PBE0-D3(BJ)//ωB97X-D3(BJ) predicts that the dissociative (e, 2e) ionization of an isolated GaH3(CO) molecule into free CO and the loosely bound complex GaH3⁺ (remark: not checked against measurements) has a thermochemical threshold energy at 0 K of 10.45 eV.
r2SCAN-D4//ωB97X-D3(BJ) predicts that the gas-phase ion-pair formation e⁻ + MoBr(CO)3 → MoBr(CO)2⁻ + CO⁺ + e⁻ (remark: not checked against measurements) has a thermochemical threshold energy at 0 K of 13.41 eV.
B2GP-PLYP-D3(BJ)//ωB97X-D3(BJ) predicts that the gas-phase dissociative electron attachment e⁻ + AlH2(NEtMe) → AlH(NEtMe)⁻ + H (remark: not checked against measurements) has a thermochemical threshold energy at 0 K of 2.61 eV.
r2SCAN-D4//ωB97X-D3(BJ) gives the gas-phase dissociative electron attachment e⁻ + B(allyl)Me2 → BMe2⁻ + allyl (remark: not checked against measurements) a thermochemical threshold energy at 0 K of 3.47 eV.
ωB97M-V//ωB97X-D3(BJ) gives the gas-phase dissociative ionization e⁻ + GeH2(vinyl) → GeH(vinyl) + H⁺ + 2 e⁻ (remark: not checked against measurements) a thermochemical threshold energy at 0 K of 15.70 eV.
ωB97M-V//ωB97X-D3(BJ) gives the gas-phase dissociative electron attachment e⁻ + Ti(NH2)3(NMe2) → Ti(NH2)2(NMe2)⁻ + NH2 (remark: not checked against measurements; a ground state's spin is unsure; spin-contaminated) a thermochemical threshold energy at 0 K of 3.65 eV.
ωB97M-V//ωB97X-D3(BJ) predicts that the ZrCl(NH2)⁻ + NH2 channel of dissociative attachment to ZrCl(NH2)2 in the gas phase (remark: not checked against measurements) has a thermochemical threshold energy at 0 K of 3.56 eV.
ωB97M-V//ωB97X-D3(BJ) predicts that the gas-phase dissociative electron attachment e⁻ + EtCOOH → CH3CHC(O)OH⁻ + H (parent molecule: propionic acid) (remark: not checked against measurements) has a thermochemical threshold energy at 0 K of 2.45 eV.
CCSD(T)//ωB97X-D3(BJ) gives the gas-phase dissociative ionization e⁻ + FeH2(CO)2 → FeH2(CO)⁺ (rearranged) + CO + 2 e⁻ (remark: not checked against measurements; some of this molecule's thresholds have a large triples correction) a thermochemical threshold energy at 0 K of 8.03 eV.
PBE0-D3(BJ)//ωB97X-D3(BJ) predicts that H⁻ formation by electron impact on gas-phase SnH3 (ion-pair channel, with SnH2⁺ left as a weakly bound complex) (remark: not checked against measurements) has a thermochemical threshold energy at 0 K of 9.20 eV.
ωB97M-V//ωB97X-D3(BJ) predicts that the gas-phase dissociative ionization e⁻ + MgCl(NHMe) → MgCl⁺ + NHMe + 2 e⁻ (remark: not checked against measurements) has a thermochemical threshold energy at 0 K of 10.80 eV.
B2GP-PLYP-D3(BJ)//ωB97X-D3(BJ) predicts that the gas-phase DI channel e⁻ + InCl(OH) → 2e⁻ + In(OH)⁺ + Cl (remark: not checked against measurements) has a thermochemical threshold energy at 0 K of 11.05 eV.
ωB97M-V//ωB97X-D3(BJ) predicts that the gas-phase dissociative ionization e⁻ + PO(OMe)2 → P(OMe)2⁺ + O + 2 e⁻ (remark: not checked against measurements) has a thermochemical threshold energy at 0 K of 11.68 eV.
ωB97M-V//ωB97X-D3(BJ) gives the gas-phase ion-pair formation e⁻ + CFI → CF⁺ + I⁻ + e⁻ (remark: not checked against measurements) a thermochemical threshold energy at 0 K of 8.03 eV.
r2SCAN-D4//ωB97X-D3(BJ) gives the gas-phase dissociative ionization e⁻ + CH2FCHF2 → CH2FCHF⁺ + F + 2 e⁻ (parent molecule: 1,1,2-trifluoroethane) a thermochemical threshold energy at 0 K of 13.44 eV.
B2GP-PLYP-D3(BJ)//ωB97X-D3(BJ) predicts that the gas-phase ion-pair formation e⁻ + SnMe3(SiMe3) → SnMe3⁻ + SiMe3⁺ + e⁻ (remark: not checked against measurements) has a thermochemical threshold energy at 0 K of 7.58 eV.
PBE0-D3(BJ)//ωB97X-D3(BJ) predicts that the gas-phase dissociative electron attachment e⁻ + GaMe2(dmae) → GaMe(dmae)⁻ + CH3 (dmae: 2-dimethylaminoethoxo) (remark: not checked against measurements) has a thermochemical threshold energy at 0 K of 2.40 eV.
r2SCAN-D4//ωB97X-D3(BJ) gives the gas-phase dissociative ionization e⁻ + Si(allyl)Cl3 → Si(allyl)Cl2⁺ + Cl + 2 e⁻ (remark: not checked against measurements) a thermochemical threshold energy at 0 K of 11.71 eV.
B2GP-PLYP-D3(BJ)//ωB97X-D3(BJ) gives the gas-phase dissociative electron attachment e⁻ + SnOCl2 → SnCl2 + O⁻ (remark: not checked against measurements) a thermochemical threshold energy at 0 K of 0.89 eV.
B2GP-PLYP-D3(BJ)//ωB97X-D3(BJ) predicts that the gas-phase dissociative electron attachment e⁻ + C4F10 → n-C4F9⁻ + F (parent molecule: decafluorobutane) (remark: not checked against measurements) has a thermochemical threshold energy at 0 K of 3.16 eV.
r2SCAN-D4//ωB97X-D3(BJ) predicts that the gas-phase dissociative ionization e⁻ + SnF4(PMe3) → SnF4⁺ + PMe3 + 2 e⁻ (remark: not checked against measurements) has a thermochemical threshold energy at 0 K of 15.15 eV.
B2GP-PLYP-D3(BJ)//ωB97X-D3(BJ) predicts that dissociative electron capture by gaseous VI2 to give VI + I⁻ (remark: not checked against measurements) has a thermochemical threshold energy at 0 K of 0.48 eV.
B2GP-PLYP-D3(BJ)//ωB97X-D3(BJ) predicts that the gas-phase dissociative electron attachment e⁻ + SiCl2(OtBu) → SiCl2 + OtBu⁻ (remark: not checked against measurements) has a thermochemical threshold energy at 0 K of 1.41 eV.
CCSD(T)//ωB97X-D3(BJ) gives dissociative electron capture by gaseous RhOF to give RhO + F⁻ (remark: not checked against measurements; some of this molecule's thresholds have a large triples correction) a thermochemical threshold energy at 0 K of 0.79 eV.
CCSD(T)//ωB97X-D3(BJ) predicts that the ion-pair process e⁻ + CF3OCHF2 → [CF3O]⁻ + [CHF2]⁺ + e⁻ (gas phase) (parent molecule: difluoromethyl trifluoromethyl ether) (remark: not checked against measurements) has a thermochemical threshold energy at 0 K of 8.74 eV.
r2SCAN-D4//ωB97X-D3(BJ) predicts that dissociative electron capture by gaseous SiHBr2I to give SiHBrI + Br⁻ (remark: not checked against measurements) has a thermochemical threshold energy at 0 K of 0.39 eV.
PBE0-D3(BJ)//ωB97X-D3(BJ) gives the gas-phase dissociative electron attachment e⁻ + AlCl(OH)2 → Al(OH)2⁻ + Cl (remark: not checked against measurements) a thermochemical threshold energy at 0 K of 3.64 eV.
B2GP-PLYP-D3(BJ)//ωB97X-D3(BJ) gives the gas-phase dissociative electron attachment e⁻ + IrMe(CO)2 → Ir(CO)2⁻ + CH3 (remark: not checked against measurements) a thermochemical threshold energy at 0 K of 0.02 eV.
PBE0-D3(BJ)//ωB97X-D3(BJ) gives the gas-phase dissociative ionization e⁻ + GaCl2(OtBu) → GaCl2⁺ + OtBu + 2 e⁻ (remark: not checked against measurements) a thermochemical threshold energy at 0 K of 11.73 eV.
B2GP-PLYP-D3(BJ)//ωB97X-D3(BJ) predicts that the gas-phase ion-pair formation e⁻ + BMe2(OtBu) → BMe2⁺ + OtBu⁻ + e⁻ (remark: not checked against measurements) has a thermochemical threshold energy at 0 K of 9.94 eV.
B2GP-PLYP-D3(BJ)//ωB97X-D3(BJ) gives the gas-phase dissociative ionization e⁻ + Al(hfac) → Al⁺ + hfac + 2 e⁻ (hfac: hexafluoroacetylacetonato) (remark: not checked against measurements) a thermochemical threshold energy at 0 K of 11.30 eV.
ωB97M-V//ωB97X-D3(BJ) gives the gas-phase dissociative ionization e⁻ + AlBr3(py) → AlBr3 + pyridine⁺ + 2 e⁻ (py: pyridine) (remark: not checked against measurements) a thermochemical threshold energy at 0 K of 10.83 eV.